Computed values

With DFT-LDA, we obtain for a neutral B-on-Ni antisite in Cr2NiB2 in P4/mbm (40-atom cell, from the pure elements) (remark: doubtful: it includes the strain energy of another functional's geometry) a formation energy E$_f$ of 1.24 eV.
Calculations on a neutral interstitial hydrogen atom (H$_{i}$) in La$_5$Sb$_3$Br in P6$_3$/mcm, hexagonal (36-atom cell, from the pure elements) with DFT (PBEsol) yield a formation energy E$_f$ of -0.21 eV.
Calculations on a neutral aluminum-site vacancy (V$_{Al}$) (site 1 of 3) in Al$_3$W in Pmm2, orthorhombic (32-atom cell, Al-rich) with OFR2 (remark: doubtful: it includes the strain energy of another functional's geometry) yield a formation energy E$_f$ of 1.18 eV.
Calculations on a neutral Sc-on-Pd antisite (site 2 of 2) in ScHfPd6 in P63/mmc (32-atom cell, from the pure elements) with r²SCAN+SOC (remark: doubtful: it includes the strain energy of another functional's geometry) yield a formation energy E$_f$ of 0.63 eV.
With hybrid DFT (HSE06), we obtain for a neutral bismuth-site vacancy (V$_{Bi}$) in Bi$_3$Se$_3$O in P6$_3$/m, hexagonal (28-atom cell, from the pure elements) (remark: doubtful: it includes the strain energy of another functional's geometry) a formation energy E$_f$ of -0.39 eV.
Calculations on a neutral S vacancy (next to 2 Ti and 1 V) in V2TiMoS8 in Pmm2 (24-atom cell, from the pure elements) with DFT (r2SCAN) (remark: doubtful: it includes the strain energy of another functional's geometry) yield a formation energy E$_f$ of 1.38 eV.
With DFT (r2SCAN), we obtain for a neutral phosphorus-site vacancy (V$_{P}$) (site 2 of 2) in Al$_4$NP$_2$As in Pmm2, orthorhombic (32-atom cell, from the pure elements) a formation energy E$_f$ of 3.66 eV.
With optB88-vdW, we obtain for a neutral Au vacancy in Ca2PdAu in P4/mmm (32-atom cell, from the pure elements) (remark: doubtful: it includes the strain energy of another functional's geometry) a formation energy E$_f$ of 1.57 eV.
With DFT (PBEsol), we obtain for the neutral mercury self-interstitial (Hg$_{i}$) in Hg$_2$Cd$_2$MgTe$_5$ in Cm, monoclinic (30-atom cell, from the pure elements) a formation energy E$_f$ of 0.98 eV.
Calculations on a neutral selenium-site vacancy (V$_{Se}$) (site 3 of 7) in Hf$_4$SSe$_7$ in Pm, monoclinic (24-atom cell, from the pure elements) with DFT-LDA (remark: doubtful: it includes the strain energy of another functional's geometry) yield a formation energy E$_f$ of 3.78 eV.
Calculations on a neutral copper-site vacancy (V$_{Cu}$) in CuPd$_6$Pt in Fm-3m, cubic (32-atom cell, from the pure elements) with DFT (PBEsol) (remark: doubtful) yield a formation energy E$_f$ of 1.35 eV.
With DFT (r2SCAN), we obtain for a neutral interstitial carbon atom (C$_{i}$) in GaHf$_3$N$_2$ in P6$_3$/mmc, hexagonal (48-atom cell, from the pure elements) a formation energy E$_f$ of 2.06 eV.
With SevenNet-0+D3(BJ) (machine-learned potential), we obtain for a neutral aluminum-site vacancy (V$_{Al}$) (site 1 of 2) in defect chalcopyrite cadmium thioaluminate in I-4, tetragonal (35-atom cell, from the pure elements) a formation energy E$_f$ of 5.43 eV.
With DFT (r2SCAN), we obtain for a neutral In vacancy in NaIn3 in Pm-3m (32-atom cell, In-rich) a formation energy E$_f$ of 0.50 eV.
With r²SCAN+rVV10, we obtain for a neutral tellurium-on-titanium antisite defect (Te$_{Ti}$) in TiNa$_2$TeO$_6$ in R-3, rhombohedral (40-atom cell, from the pure elements) a formation energy E$_f$ of 8.47 eV.
With rev-vdW-DF2, we obtain for a neutral palladium-site vacancy (V$_{Pd}$) in SnPdPt$_6$ in P4/mmm, tetragonal (32-atom cell, from the pure elements) (remark: doubtful: it includes the strain energy of another functional's geometry) a formation energy E$_f$ of 0.82 eV.